Calculated properties

crystal	space group	case	theory	remark	result
polar o-phase (Pca21) ZrO₂ (100) film with 6 layers of metal ions and vacuum on both sides	-	polar axis [001], 2 added O (peroxo) per side per 26 Å² cell	LDA on r²SCAN+rVV10 geometries	not checked against measurements	surface energy (mean of both faces, relative to the crystal and free O2 at 0 K) 1.63 J/m2; energy relative to the bulk monoclinic (P21/c) phase and free O2 at 0 K 476.4 meV per cation; energy of the crystal that it was cut from relative to the bulk monoclinic (P21/c) phase 40.1 meV per cation; energy change from the bare film (per O added as a peroxide, taking up O2, negative if favorable) -0.086 eV; magnitude of the difference between its faces' vacuum levels 0.00 eV
an isolated pair of neutral K and Cd atoms	-	lowest electronic state found, spin-unrestricted	scalar-relativistic r²SCAN	-	expectation value of S² (2 Å apart) 0.76; expectation value of S² (2.2 Å apart) 0.76; expectation value of S² (2.4 Å apart) 0.76; expectation value of S² (2.6 Å apart) 0.76; expectation value of S² (2.8 Å apart) 0.76; expectation value of S² (3 Å apart) 0.76
nitrogen on the oxygen site with added hydrogen near the interface of a-HfO₂ on a-InGaZn₄O₇	-	a-InGaZn₄O₇ side of interface 1, d = 2.7 Å	DFT-HSE06	one site in one model; not checked against measurements	binding energy (positive if bound) relative to interstitial H 5.8 Å into the amorphous InGaZn4O7 (Fermi level at the CBM of amorphous InGaZn4O7) 1.35 eV
CsCl-type NiAl	-	point defect Ga(Ni)	DFT-PBEsol	not checked against measurements	change in formation energy at a hydrostatic volume change of -1.5% 107 meV; change in formation energy at a hydrostatic volume change of +1.5% -106 meV; change in formation energy at -2% biaxial strain in the (001) plane 87 meV; change in formation energy at +2% biaxial strain in the (001) plane -114 meV; change in formation energy at -1% strain under uniaxial stress along [100] 12 meV; change in formation energy at +1% strain under uniaxial stress along [100] -17 meV
bixbyite In₂O₃	Ia3̄, cubic	point defect Zr(In), indium site of C2 point symmetry, charge q = +1, scattering from mobile carriers omitted, [defect] = 1 × 10²⁶ m⁻³	r²SCAN + T-matrix and Boltzmann transport	this method missed its lab check on dopants that give free carriers; the defect's scattering is probably a little low	lattice thermal conductivity at 300 K (with only the defect's force-constant change) 13.2 W/(m K)
orthorhombic zirconium palladium germanide ZrPdGe	Pnma, orthorhombic	crystal structure from r2SCAN, cell edges b, a, c in order of increasing length	LAK	its Fermi surface is small, so slight doping could change this greatly	ballistic conductance per area (across the (001) plane) 0.0349 ×10¹⁵ S/m²; ballistic conductance per area (across the (100) plane) 0.0342 ×10¹⁵ S/m²; ballistic conductance per area (across the (010) plane) 0.0491 ×10¹⁵ S/m²; ballistic conductance per area (across the (110) plane) 0.0470 ×10¹⁵ S/m²; ballistic conductance per area (across the (101) plane) 0.0350 ×10¹⁵ S/m²; ballistic conductance per area (across the (011) plane) 0.0464 ×10¹⁵ S/m²
a single Ru adatom on Ru(0001), with a full layer of H in fcc hollows	-	including any reaction with the surface	r²SCAN+rVV10	this method missed its lab check; it reacts with the surface, and a lower structure may well be missing	binding energy against the free atom (positive if bound) 3.89 eV
CH₃C(CH₂)CH₂ adsorbed on the Cu(111) surface	-	-	optB88-vdW//rev-vdW-DF2	the same calculation in rev-vdW-DF2 missed its lab check	formation energy (against CH4(g) and H2(g)) 3.37 eV